Computed values

Crystal, Space group, Case, Method, Result
Sc₆RuBi₂, "P6̄2m, No. 189", "neutral H in an interstitial position (Hᵢ), 27-atom cell, from the pure elements", r2SCAN, formation energy -0.87 eV
MgSc₂Hf, "R3̄m, No. 166", "(112̄0)-oriented surface, 11.1 Å film", r2SCAN, surface formation energy 1.38 J/m2